Calculated properties

According to r2SCAN, orthorhombic Sc2 Zn1 Zr1 (space group Imm2, #44) has a resistivity times mean free path along worst axis of 19.3 ×10⁻¹⁶ Ω m².
According to r²SCAN+rVV10, monoclinic Ba6 Cl2 S1 Se3 (space group C2/m, #12) has a resistivity times mean free path along worst axis of 34.1 ×10⁻¹⁶ Ω m².
According to r²SCAN+rVV10, monoclinic Ba2 Ni1 Sb2 (space group C2/m, #12) has a resistivity times mean free path along worst axis of 156 ×10⁻¹⁶ Ω m².
At the r2SCAN level, orthorhombic Au8 Si1 Zn2 (space group Immm, #71) shows a resistivity times mean free path along worst axis of 14.2 ×10⁻¹⁶ Ω m².
According to r2SCAN, orthorhombic Al1 La2 Rh2 (space group Immm, #71) has a resistivity times mean free path along worst axis of 27.7 ×10⁻¹⁶ Ω m².
According to r2SCAN, tetragonal Ag4 Ca3 Sc1 (space group P4/mmm, #123) has a resistivity times mean free path along worst axis of 11.7 ×10⁻¹⁶ Ω m².
At the r2SCAN level, MnRuRh6 (space group P4/mmm) shows a resistivity times mean free path along worst axis of 9.22 ×10⁻¹⁶ Ω m².
At the r2SCAN level, tetragonal Ag1 Ni6 W1 (space group P4/mmm, #123) shows a resistivity times mean free path along worst axis of 47.2 ×10⁻¹⁶ Ω m².
At the r2SCAN level, orthorhombic Ir2 Pt6 Rh1 (space group Fmmm, #69) shows a resistivity times mean free path along worst axis of 5.87 ×10⁻¹⁶ Ω m² and a spin polarisation of current of -8 %.
According to r2SCAN, hexagonal Ba2 In5 Sn1 Sr3 (space group P-6m2, #187) has a resistivity times mean free path along worst axis of 113 ×10⁻¹⁶ Ω m².
According to r2SCAN, orthorhombic Au4 Zr1 (space group Pnma, #62) has a resistivity times mean free path along worst axis of 26.3 ×10⁻¹⁶ Ω m².
According to r2SCAN, orthorhombic Eu2 Pd1 Zn1 (space group Pmc21, #26) has a resistivity times mean free path along worst axis of 30.5 ×10⁻¹⁶ Ω m² and a spin polarisation of current of -28 %.
At the r2SCAN level, hexagonal Ga2 Pu1 (space group P6/mmm, #191) shows a resistivity times mean free path along worst axis of 17.8 ×10⁻¹⁶ Ω m² and a spin polarisation of current of 13 %.
According to r2SCAN, hexagonal C2 Ga1 Sn1 V4 (space group P-6m2, #187) has a resistivity times mean free path along worst axis of 45.2 ×10⁻¹⁶ Ω m².
According to r2SCAN, tetragonal Ni1 Sn3 Sr1 (space group I4mm, #107) has a resistivity times mean free path along worst axis of 23.0 ×10⁻¹⁶ Ω m².
At the r2SCAN level, tetragonal Ca2 Pd9 Sc1 (space group P4/mmm, #123) shows a resistivity times mean free path along worst axis of 15.0 ×10⁻¹⁶ Ω m².